DFT results

HfZr2SiO8 (space group I-4), neutral Zr vacancy defect (v(Zr)) (4-fold site), 24-atom cell, from the pure elements | MACE-MPA-0 (machine-learned potential) | defect formation energy 15.0 eV
SiGe11 (space group P3m1), In substitutional on Si (In(Si)), 1 in 4 | r2SCAN+rVV10 (remark: doubtful) | net spin moment of the cell 0.353 μB | largest spin moment on one atom 0.022 μB